1. fluorite calcium fluoride, O replacing F (O_F): r²SCAN with HSE06 band edges (remark: the carriers may be the host's own; a charge may not be stable; this method missed its lab check) maximum stable charge state 2 e
2. gaseous Te(NH2)(NEtMe), name: amido(ethylmethylamido)tellurium: ωB97M-V//ωB97X-D3(BJ) (remark: the ion is at best metastable) energy change of the cation on relaxation from the neutral geometry -0.88 eV
3. gas-phase reaction Ru(Me-amd)2(CO)2 → RuH(Me-amd)(CO)2 + CH3NC(CH3)NCH2, Me-amd: N,N'-dimethylacetamidinate: PBE0-D3(BJ) (remark: a bond opens before this saddle, over an unknown barrier) transition-state imaginary frequency, given as a positive number 322 cm^-1, C-H bond length in the transition state (breaking bond) 1.645 Å, Ru-N bond length in the transition state (breaking bond) 2.184 Å, Ru–H distance in the transition state, forming bond 1.654 Å
4. Ru(0001) with adsorbed CH3C(C)CH2: rev-vdW-DF2 net charge of the adsorbed species by Bader analysis -0.62 e, adsorption-induced work function change at a coverage of one adsorbate per 1.02 nm² -0.66 eV, highest-frequency harmonic mode of the adsorbate 3016 cm^-1